Computed values

Within transition-state theory on ωB97M-V//PBE0-D3(BJ), the gas-phase reaction WCl5 + HF → WFCl4 + HCl (remark: not checked against measurements; spin-orbit coupling is treated only roughly; the barrier from the reactants' complex may be much higher) is found to have a log10 of the pseudo-first-order rate constant in s⁻¹ at 100 Pa of co-reactant and 200 °C of 1.6, a log10 of the pseudo-first-order rate constant in s⁻¹ at 100 Pa of co-reactant and 300 °C of 1.8 and a log10 of the pseudo-first-order rate constant in s⁻¹ at 100 Pa of co-reactant and 400 °C of 2.1.

Within transition-state theory on ωB97M(2)//PBE0-D3(BJ), the gas-phase reaction Sn(OMe)4 + H2S → Sn(OMe)3(SH) + MeOH (remark: not checked against measurements; the reactants first form a complex; the barrier from the reactants' complex may be much higher) is found to have a log10 of the pseudo-first-order rate constant in s⁻¹ at 100 Pa of co-reactant and 200 °C of 1.6, a log10 of the pseudo-first-order rate constant in s⁻¹ at 100 Pa of co-reactant and 300 °C of 1.7 and a log10 of the pseudo-first-order rate constant in s⁻¹ at 100 Pa of co-reactant and 400 °C of 1.8.

Within transition-state theory on ωB97M(2)//PBE0-D3(BJ), the gas-phase reaction Se(OMe)2 + H2O → Se(OH)(OMe) + MeOH (remark: not checked against measurements; the barrier from the reactants' complex may be much higher) is found to have a log10 of the pseudo-first-order rate constant in s⁻¹ at 100 Pa of co-reactant and 200 °C of -11.0, a log10 of the pseudo-first-order rate constant in s⁻¹ at 100 Pa of co-reactant and 300 °C of -8.7 and a log10 of the pseudo-first-order rate constant in s⁻¹ at 100 Pa of co-reactant and 400 °C of -7.0.

the gas-phase reaction MoO2(tBu-amd)2 + H2 → MoO2H(tBu-amd) + HtBu-amd (tBu-amd: N,N'-di-tert-butylacetamidinato) was studied in transition-state theory on PBE0-D3(BJ) (remark: not checked against measurements), where its log10 of the pseudo-first-order rate constant in s⁻¹ at 100 Pa of co-reactant and 200 °C equals -11.3, its log10 of the pseudo-first-order rate constant in s⁻¹ at 100 Pa of co-reactant and 300 °C equals -8.8 and its log10 of the pseudo-first-order rate constant in s⁻¹ at 100 Pa of co-reactant and 400 °C equals -7.0.